TiMo2Zr6N3 (space group C2/m) was studied in r²SCAN, where its mean distance from Mo to its 2 nearest neighbours equals 2.028 Å and its mean distance from Ti to its 2 nearest neighbours equals 1.967 Å.